Formula	Symmetry	System	Functional	Remark	Result
cubic RhIn2(111)	Fm-3m, cubic	14.5 Å slab	r2SCAN+SOC	-	calculated band gap 0.00 eV
Fe2GeO5	Cmcm	-	HSE12	-	max. atomic spin moment ms 4.161 μB
orthorhombic MoSi2	Pnma, orthorhombic	Re(Mo) center, 12.5% Re substitution	r2SCAN	-	mean density of states in a window of roughly ±0.4 eV centred on EF 0.114 states/eV per atom
orthorhombic NbTe5	Cmcm, orthorhombic	Nb(i)⁰ center, 36 atoms/cell	HSE06+D3(BJ)	-	mean density of states in a window of roughly ±0.4 eV centred on EF 0.231 states/eV per atom
tetragonal Ru2IrCuAl2	P4/mmm, tetragonal	Au(Ru) center, substitution level 1/8	PBEsol	doubtful	substitution energy E_sub -0.41 eV
trigonal NbWCo4	P-3m1, trigonal	Zr(Nb) center, substitution level 1/6	HSE06	-	mean density of states in a window of roughly ±0.4 eV centred on EF 0.830 states/eV per atom
triclinic LiMoS2	P-1, triclinic	N(S) center (site 3 of 4), substitution level 1/24	BEEF-vdW	doubtful: it includes the strain energy of another functional's geometry	substitution energy E_sub 2.08 eV
Sc2CrPt9	P4/mmm	neutral Pt vacancy (site 1 of 4), 24-atom cell	PBEsol+DMFT	-	largest long-lived d-shell local moment in the paramagnetic state 3.795 μB; highest instantaneous on-site magnetic moment of the d electrons 3.984 μB